{"compound": "substitutional B on the Al site at the 180° domain wall lying in the (10-10) plane of wurtzite AlN", "system": "IDB* zigzag wall, q = 0, 93 Å² of wall per defect", "method": "r2SCAN+rVV10", "smallest B bond length, most stable domain-wall configuration [Å]": 1.65, "Bader charge on B at the lowest-energy domain-wall site [e]": 2.19, "distance from B to its nearest bonded neighbor in the preferred domain [Å]": 1.66, "q_Bader(B) in the preferred domain [e]": 2.18}